Simulation summary

TASK run on an O vacancy with added N near the interface of amorphous Al2O3 on amorphous InGaZn4O7, 0.2 Å into the amorphous InGaZn4O7 from interface 2 (remark: one site in one model; a metastable level in HSE06; the glass itself may hold the carrier; includes a wider rearrangement of the stack; the same calculation in HSE06 missed its lab check) finished: (+3/+2) charge transition level above the a-InGaZn4O7 VBM = 1.82 eV
DFT-HSE06 run on near-interface Zn_Hf in an a-HfO2/a-InGaZn4O7 stack, interface 1, depth 1.0 Å into a-HfO2, 5 oxygen neighbors (remark: one site in one model; this method missed its lab check) finished: (+2/0) charge transition level above the a-InGaZn4O7 VBM = 1.33 eV, (+2/0) charge transition level below the CBM of amorphous InGaZn4O7 = 1.14 eV, (+2/0) charge transition level above the a-HfO2 VBM = 1.07 eV, (+2/0) charge transition level below the CBM of amorphous HfO2 = 4.49 eV